Calculated properties

DFT-LDA run on monoclinic InB3Sb4 [Cm] finished: N(E) within ~0.2 eV of E_F = 0.098 states/eV per atom
DFT-LDA run on BaZnGa2Al [I-4m2], +2% uniaxial strain along [001] finished: N(E) within ~0.2 eV of E_F = 0.302 states/eV per atom, strain energy = 1.787 meV atom⁻¹, uniaxial stress (tension positive) = 1.403 GPa